{"formula": "ordered Sr0.5Ca0.5CuO2", "sg": "P4/mmm", "case": "(110)-plane biaxial strain: -3%", "xc": "PBEsol", "density of electronic states g(E) within roughly 0.2 eV on either side of the Fermi level [states/eV per atom]": 0.177, "ΔE vs. the undeformed cell [meV per atom]": 19.75, "average in-plane stress (σxx + σyy)/2 (tensile > 0) [GPa]": -8.702}
{"formula": "rhombohedral Sb", "sg": "R-3m", "case": "-1% biaxial strain in the (0001) plane", "xc": "SCAN", "remark": "doubtful", "density of electronic states g(E) within roughly 0.2 eV on either side of the Fermi level [states/eV per atom]": 0.117}